* α-cristobalite SiO<sub>2</sub>(101) with 4.9 Q3 silanols (single Si-OH) per nm², reaction O-AlMe(OiPr)* → O-AlHMe* + Me2C=O (β-hydride elimination; following O-H* + AlMe2(OiPr) → O-AlMe(OiPr)* + CH4; the grafted Al is bonded to one O and one OH of the surface), in-plane supercell area 1.63 nm²: r2SCAN+rVV10 (remark: not checked against measurements; a higher saddle may lie on the way) barrier height 2.38 eV, reverse barrier from the adsorbed products 0.51 eV, overall energy barrier including desorption (largest rise from any state to a later one) 2.73 eV
* gas-phase dissociative ionization e⁻ + BMeBr2 → BMeBr + Br⁺ + 2 e⁻: B2GP-PLYP-D3(BJ)//ωB97X-D3(BJ) (remark: not checked against measurements) reaction threshold energy from thermochemistry at 0 K 16.01 eV